DFT results

Calculations on Ge2ZrSnO6 (space group P4/mmm) with LDA yield a B0 of 182 GPa.

With PET-OMat-S (machine-learned potential), we obtain for monoclinic Hf2WNbO8 (space group Cm) (remark: doubtful: it relaxed to a cell whose proportions differ from the given one's by over 8%) a B0 of 182 GPa.

Calculations on cubic CoTa (space group Pm-3m) with r2SCAN (remark: not the ground state) yield a B0 of 220 GPa.

Calculations on cubic Au3Y (space group Pm-3m) with r2SCAN yield a B0 of 109 GPa.